Computed values

DFT (LDA) predicts that trigonal KTlBiH (P3m1) has a lowest optical phonon frequency at Γ (imaginary shown as negative) of 94.79 1/cm.
DFT-PBEsol gives orthorhombic HfTa$_{2}$Co$_{3}$Zn$_{6}$ (Cmm2) a lowest optical phonon frequency at Γ (imaginary shown as negative) of 78.33 1/cm.
MACE-MPA-0 (machine-learned potential) predicts that tetragonal ScNb$_{4}$Fe$_{5}$ (P4/mmm) has a lowest optical phonon frequency at Γ (imaginary shown as negative) of 56.12 1/cm.
EAM (force field) predicts that rhombohedral WCu$_{4}$ (R$\bar{3}$m) has a lowest optical phonon frequency at Γ (imaginary shown as negative) of 39.96 1/cm.